Simulation summary

Task: estimate the HSE result for Mg2ZnTe3 in Cc.
Answer: phonon thermal conductivity along a at 300 K from the BTE with HSE06 force constants 11.01 W/(m·K), HSE06-BTE κl ∥ b at 300 K 10.09 W/(m·K), HSE06 lattice thermal conductivity κ_lat in the c direction at 300 K from the phonon Boltzmann equation 11.11 W/(m·K), phonon mean free path at 50% cumulative lattice thermal conductivity at 300 K (BTE, HSE06) 265.6 nm, mean phonon thermal conductivity κph at 300 K for isotopically pure material (Boltzmann transport, HSE06) 10.93 W/(m·K) and proportion of heat-carrying phonon scattering due to 4-phonon interactions at 300 K (Peierls-Boltzmann equation, HSE06 hybrid functional) 16.9 %